Calculated properties

Task: estimate the DFT (r2SCAN) result for B4Ca2Ni2Rh3 in Fmmm.
Answer: crystallographic density Dx 6.486 g/cm³, avg. NN distance rNN 2.195 Å, lattice constant a 5.387 Å, b lattice parameter 9.787 Å, c 10.67 Å and average distance from the Ni site to its 4 nearest neighbors 2.011 Å

Task: estimate the DFT (r2SCAN) result for La2MgO6Zr in C2/m.
Answer: crystallographic density Dx 6.142 g/cm³, avg. NN distance rNN 2.129 Å, lattice constant a 9.896 Å, b lattice parameter 5.686 Å, c 5.721 Å and conventional unit-cell parameter β 124.7 deg

Task: estimate the DFT (r2SCAN) result for SrCaPt2Al in Imm2.
Answer: crystallographic density Dx 8.008 g/cm³, avg. NN distance rNN 2.765 Å, lattice constant a 4.157 Å, b lattice parameter 5.769 Å, c 9.421 Å and average distance from the Al site to its 4 nearest neighbors 2.528 Å

Q: What does DFT (r2SCAN) give for NaKH2 in R3m?
A: The crystallographic density Dx is 1.464 g/cm³, the avg. NN distance rNN is 2.589 Å, the lattice constant a is 3.597 Å, the c is 19.47 Å and the average distance from the Na site to its 6 nearest neighbors is 2.555 Å.

Task: estimate the rVV10 result for ordered Ge0.5Sn0.5S0.75Te0.25 in Amm2.
Answer: crystallographic density Dx 4.901 g/cm³, avg. NN distance rNN 2.597 Å, lattice constant a 8.416 Å, b lattice parameter 4.187 Å, c 11.66 Å and average distance from the Ge site to its 5 nearest neighbors 2.888 Å

Q: What does DFT (r2SCAN) give for BaP2Pd2 in I4/mmm?
A: The crystallographic density Dx is 6.502 g/cm³, the avg. NN distance rNN is 2.625 Å, the lattice constant a is 4.217 Å and the average distance from the Pd site to its 4 nearest neighbors is 2.413 Å.

Q: What does DFT (r2SCAN) give for Ga4CN2O in I-42m?
A: The crystallographic density Dx is 5.886 g/cm³, the avg. NN distance rNN is 1.954 Å, the lattice constant a is 4.528 Å, the c is 9.215 Å and the average distance from the Ga site to its 4 nearest neighbors is 1.973 Å.

Task: estimate the hybrid DFT (HSE06) result for scheelite LuNbO4 in I41/a.
Answer: crystallographic density Dx 7.661 g/cm³, avg. NN distance rNN 1.936 Å, lattice constant a 5.145 Å, c 10.87 Å and mean Lu–neighbor distance (8 nearest neighbors) 2.327 Å

Task: estimate the hybrid DFT (HSE06) result for ordered Cd0.5Zn0.5S in R3m.
Answer: crystallographic density Dx 4.434 g/cm³, avg. NN distance rNN 2.413 Å, lattice constant a 3.987 Å, c 39.49 Å and average distance from the Zn site to its 4 nearest neighbors 2.394 Å

Q: What does DFT (r2SCAN) give for ordered SnCdS0.5Se1.5 in R3m?
A: The crystallographic density Dx is 6.221 g/cm³, the avg. NN distance rNN is 2.871 Å, the lattice constant a is 4.107 Å, the c is 40.08 Å and the average distance from the Cd site to its 6 nearest neighbors is 2.844 Å.

Task: estimate the hybrid DFT (HSE06) result for Rb2ZnCl4 (rubidium tetrachlorozincate) in I4/mmm.
Answer: crystallographic density Dx 3.083 g/cm³, avg. NN distance rNN 2.709 Å, lattice constant a 5.049 Å, c 15.98 Å and d_avg (Cl site to first-shell neighbours) 2.488 Å

Task: estimate the DFT (r2SCAN) result for As2CaNiTi in I-4m2.
Answer: crystallographic density Dx 5.180 g/cm³, avg. NN distance rNN 2.606 Å, lattice constant a 3.908 Å, c 12.45 Å and average distance from the Ca site to its 8 nearest neighbors 3.205 Å